Computed values

## lanthanum aluminum selenide La2AlSe5 (No. 11)
r2SCAN+rVV10 results
theoretical density: 5.36 g/cm^3
formation energy ΔE_cp relative to the most competing phases: 18 meV/atom
cohesive energy per atom: 5.02 eV/atom

## CoMnSe3 (Pmn21)
r2SCAN+rVV10 results
theoretical density: 6.39 g/cm^3
formation energy ΔE_cp relative to the most competing phases: 49 meV/atom
cohesive energy per atom: 3.85 eV/atom
D(E_F): 0.16 per eV per atom